When VCl2·2H2O (space group Cmcm) is calculated with r2SCAN+rVV10, the net moment is 0.00 μB/atom.

We ran r2SCAN+rVV10 on BiPoF (space group P3̄m1) and found that its net moment is 0.00 μB/atom.